DFT results

compound; case; method; remark; result
missing As atom near the Al₂O₃/GaAs(001) interface, As-terminated on the GaAs side; 9.4 Å into the GaAs from interface 1, the upper As-terminated (001) face of GaAs against Al2O3, at a site bonded to 4 Ga; r2SCAN; "one site in one model; one charge is only metastable; the same calculation in HSE06 missed its lab check"; "transition level above valence band of GaAs (+3/+2) -0.14 eV; transition level above valence band of GaAs (+3/+1) -0.30 eV; transition level above valence band of GaAs (+2/+1) -0.46 eV"
H interstitial in the interfacial region of HfO₂ on Ga-terminated (001) GaAs; 0.1 Å into the amorphous HfO2 from interface 2, the lower cation-terminated (001) face of GaAs against HfO2, bonded to 1 O at charge +1, bonded to 1 Ga + 1 Hf at charge -1; HSE06; "one site in one model; one charge is only metastable; the H stays a proton, with its electrons on the stack's own atoms; this method missed its lab check"; "transition level above valence band of GaAs (+1/0) 1.51 eV; transition level below conduction band of GaAs (+1/0) -0.26 eV; transition level above valence band of amorphous HfO2 (+1/0) 3.71 eV; transition level below conduction band of amorphous HfO2 (+1/0) 1.85 eV"